DFT results

Formula; Case; Method; Remark; Quadrupole coupling C_Q of ⁶⁷Zn [MHz]
In-Zn-O in the amorphous phase (In:Zn at. ratio 1:5); "Zn atom (bonded to 4 O; 3.87 Å from the defect) at interstitial H (charge -1; as a hydroxyl; nearest metals Zn at 2.4 Å, Zn at 2.4 Å, Zn at 2.4 Å, Zn at 2.6 Å and Zn at 2.7 Å)"; LAK on r2SCAN geometries; "such values missed their lab check; a learned potential made the glass; metals trap two of the electrons, and in HSE06 such forms are almost never as stable as charge +1; includes a lasting rearrangement of the glass"; 21.2